Simulation summary

When MgSnAs₂ in P3m1 is calculated with DFT (r2SCAN), the density of states N(E) averaged over approximately EF ± 0.2 eV is 0.071 states/eV per atom. We ran DFT (PBE) on Ag₃Pt in Pm3̄m (on the lattice of Ag3In) (remark: doubtful) and found that its density of states N(E) averaged over approximately EF ± 0.2 eV is 0.288 states/eV per atom. When LiAs in P4/mmm is calculated with LDA (VWN), the density of states N(E) averaged over approximately EF ± 0.2 eV is 0.260 states/eV per atom. We ran DFT (r2SCAN) on Ti2Pd3 in Cmcm (+2.4% shear strain between [010] and [001]) and found that its density of states N(E) averaged over approximately EF ± 0.2 eV is 0.677 states/eV per atom. When CoPtNi₂ in C2/m is calculated with DFT (PBE), the density of states N(E) averaged over approximately EF ± 0.2 eV is 1.268 states/eV per atom, the ⟨vF⟩ is 2.565 10⁵ m/s, the spin polarization P close to the Fermi level is -72.36 % and the highest spin magnetic moment among all atomic sites is 1.788 μ_B. When Cr2ZrCN2 in I4mm (-3.6% biaxial strain in the (001) plane, other dimensions held) is calculated with DFT (r2SCAN), the density of states N(E) averaged over approximately EF ± 0.2 eV is 0.434 states/eV per atom, the spin polarization P close to the Fermi level is 61.55 %, the highest spin magnetic moment among all atomic sites is 2.746 μ_B, the energy relative to the unstrained structure is 59.13 meV/atom and the average in-plane stress (σxx + σyy)/2 (tensile > 0) is -27.30 GPa. When CuSn2ZnO4 in P4mm (at 2 GPa) is calculated with DFT-LDA, the density of states N(E) averaged over approximately EF ± 0.2 eV is 0.205 states/eV per atom. We ran AM05 on Ag in R3̄m and found that its density of states N(E) averaged over approximately EF ± 0.2 eV is 0.275 states/eV per atom and its ⟨vF⟩ is 12.94 10⁵ m/s. When Pt₂Ni₂SiGe₃ in Pm is calculated with rSCAN, the density of states N(E) averaged over approximately EF ± 0.2 eV is 0.297 states/eV per atom. When Ba₂TaRuO₆ in P4/mmm is calculated with DFT-LDA, the density of states N(E) averaged over approximately EF ± 0.2 eV is 0.435 states/eV per atom, the spin polarization P close to the Fermi level is -5.16 % and the highest spin magnetic moment among all atomic sites is 0.219 μ_B. We ran rev-vdW-DF2 on Ni₃Cu₃Sn₂ in R3m and found that its density of states N(E) averaged over approximately EF ± 0.2 eV is 0.448 states/eV per atom. We ran BLYP on TiGeSi in C2/c (-0.8% biaxial strain in the (001) plane) and found that its density of states N(E) averaged over approximately EF ± 0.2 eV is 0.379 states/eV per atom, its energy relative to the unstrained structure is 1.358 meV/atom and its average in-plane stress (σxx + σyy)/2 (tensile > 0) is -1.742 GPa.